Calculated properties

We ran transition-state theory on rev-vdW-DF2//r2SCAN+rVV10 on the etch step Br2(g) → Br (on a further Ge) + Br (on a further Ge), with the surface's Ge-Ge and Ge-Ge parted, and Ge-H formed (the first reaction of Br2 near the Ge-Ge back bond of (*Ge)GeBr3) on Ge(111), with one H on each top Ge atom (1.25 nm² cell) (remark: r2SCAN+rVV10 missed its lab check on barriers; a lower path may exist; another bond may react more easily) and found that its log₁₀[r(1 Torr, 25 °C)/s⁻¹] for reaction from the gas phase (r per free site) is -1.0, its log₁₀[r(1 Torr, 250 °C)/s⁻¹] for reaction from the gas phase (r per free site) is 0.2, its log₁₀[r(1 Torr, 600 °C)/s⁻¹] for reaction from the gas phase (r per free site) is 0.9, its decadic logarithm of the barrier-crossing rate constant in s⁻¹ from the adsorbed state at 25 °C is 2.0, its decadic logarithm of the barrier-crossing rate constant in s⁻¹ from the adsorbed state at 250 °C is 6.3 and its decadic logarithm of the barrier-crossing rate constant in s⁻¹ from the adsorbed state at 600 °C is 8.6.
When the reaction OH* + NH3 → NH2* + H2O (surface group's replacement) on α-cristobalite SiO2(101) with 4.9 single silanols per nm² (1.63 nm² cell) is calculated with transition-state theory on HSE06-D3(BJ)//r2SCAN+rVV10 (remark: not checked against measurements; a higher saddle may lie on the way), the log10 of the pseudo-first-order rate constant (s⁻¹) for reaction of a free site with the gas at 1 Torr and 100 °C is -13.3, the log10 of the pseudo-first-order rate constant (s⁻¹) for reaction of a free site with the gas at 1 Torr and 200 °C is -10.2, the log10 of the pseudo-first-order rate constant (s⁻¹) for reaction of a free site with the gas at 1 Torr and 300 °C is -8.2, the log10 of the pseudo-first-order rate constant (s⁻¹) for reaction of a free site with the gas at 1 Torr and 400 °C is -6.7, the decadic logarithm of the unimolecular rate constant (s⁻¹) for reaction of the adsorbed complex at 100 °C is -12.1 and the decadic logarithm of the unimolecular rate constant (s⁻¹) for reaction of the adsorbed complex at 200 °C is -7.2.
We ran transition-state theory on r2SCAN+rVV10 on the etch step Cl2(g) → Cl (on a further Si) + Cl (on a further Si), with the surface's Si-Si and Si-Si parted, and Si-H formed (the first reaction of Cl2 near the Ge-Si back bond of (*Si)GeCl3) on H-terminated Si(111) with one H per top-layer Si atom (1.15 nm² cell) (remark: this method missed its lab check on barriers; another bond may react more easily) and found that its log10 of the rate of passing over the activation barrier in s⁻¹ per available site, gas reactant at 1 Torr, 25 °C is -4.9, its log10 of the rate of passing over the activation barrier in s⁻¹ per available site, gas reactant at 1 Torr, 250 °C is -1.8, its log10 of the rate of passing over the activation barrier in s⁻¹ per available site, gas reactant at 1 Torr, 600 °C is 0.0, its common logarithm of the elementary-step rate constant in s⁻¹ at 25 °C, referenced to the adsorbed state is 1.0, its common logarithm of the elementary-step rate constant in s⁻¹ at 250 °C, referenced to the adsorbed state is 5.6 and its common logarithm of the elementary-step rate constant in s⁻¹ at 600 °C, referenced to the adsorbed state is 8.1.
We ran transition-state theory on HSE06-D3(BJ)//r2SCAN+rVV10 with a CCSD(T) cluster correction on the etch step (*N)Si(OH)3 + H2O(g) → *NH + Si(OH)4(g) (H2O breaking the last Si-N back bond; once the site has reacted with 2 H2O; the site also has a dative bond to *NH2) on (10-10)-oriented β-Si3N4 covered by NH2 and NH species at respective areal densities of 4.5 and 4.5 per nm² (1.32 nm² cell) (remark: r2SCAN+rVV10 missed its lab check on barriers; a barrierless path may exist; a higher saddle may lie on the way; a lower path may exist) and found that its log₁₀[r(1 Torr, 25 °C)/s⁻¹] for reaction from the gas phase (r per free site) is -8.6, its log₁₀[r(1 Torr, 250 °C)/s⁻¹] for reaction from the gas phase (r per free site) is -4.0, its log₁₀[r(1 Torr, 600 °C)/s⁻¹] for reaction from the gas phase (r per free site) is -1.5, its decadic logarithm of the barrier-crossing rate constant in s⁻¹ from the adsorbed state at 25 °C is -8.6, its decadic logarithm of the barrier-crossing rate constant in s⁻¹ from the adsorbed state at 250 °C is 0.4 and its decadic logarithm of the barrier-crossing rate constant in s⁻¹ from the adsorbed state at 600 °C is 5.1.